Within r2SCAN+rVV10, Al2SnTe (I-42d) is found to have a calculated smallest direct gap including spin–orbit coupling (SOC) of 1.23 eV. Within DFT-r2SCAN, CeCsN4Re (P21/m) is found to have a calculated smallest direct gap including spin–orbit coupling (SOC) of 1.37 eV. Within DFT-r2SCAN, CeN2Ra (P63/mmc) is found to have a calculated smallest direct gap including spin–orbit coupling (SOC) of 1.05 eV. BaGa2Se6Sn (C2/c) was studied in r2SCAN+rVV10, where its calculated smallest direct gap including spin–orbit coupling (SOC) equals 0.93 eV. In the lab, BaGa2Se6Sn (trigonal, R3) shows a band gap of 1.95 eV. Cl8Hg2KLa (P-1) was studied in r2SCAN+rVV10, where its calculated smallest direct gap including spin–orbit coupling (SOC) equals 3.16 eV. C4H10HgS2 (C2/c) was studied in r2SCAN+rVV10, where its calculated smallest direct gap including spin–orbit coupling (SOC) equals 3.24 eV. H12Ir2Ra3 (P-3m1) was studied in DFT-r2SCAN, where its calculated smallest direct gap including spin–orbit coupling (SOC) equals 3.19 eV. Within r2SCAN+rVV10, AsAu2CsS4 (I222) is found to have a calculated smallest direct gap including spin–orbit coupling (SOC) of 1.49 eV. Th2H2SeS2 (R-3m) was studied in r2SCAN+rVV10, where its calculated smallest direct gap including spin–orbit coupling (SOC) equals 3.00 eV. Ca5Ga2Sb6 (Pbam) was studied in r2SCAN+rVV10, where its calculated smallest direct gap including spin–orbit coupling (SOC) equals 0.07 eV. In the lab, Ca5Ga2Sb6 (Pbam) shows an optical gap of 0.43 eV (Ca5Ga2As6 type, optical absorption). Within r2SCAN+rVV10, AuRbS3Th (Cmcm) is found to have a calculated smallest direct gap including spin–orbit coupling (SOC) of 2.47 eV. Within DFT-r2SCAN, LiNbO3-type O3PbZn (R3c) is found to have a calculated smallest direct gap including spin–orbit coupling (SOC) of 0.22 eV. C26H29HgNO3 (P1) was studied in r2SCAN+rVV10, where its calculated smallest direct gap including spin–orbit coupling (SOC) equals 3.19 eV. Cs3YBi2S6 (C2/m) was studied in r2SCAN+rVV10, where its calculated smallest direct gap including spin–orbit coupling (SOC) equals 1.77 eV. Within DFT-r2SCAN, As2BiO8Rb3 (P-3m1) is found to have a calculated smallest direct gap including spin–orbit coupling (SOC) of 3.03 eV. Within r2SCAN+rVV10, Br3RhTe6 (R-3c) is found to have a calculated smallest direct gap including spin–orbit coupling (SOC) of 1.14 eV.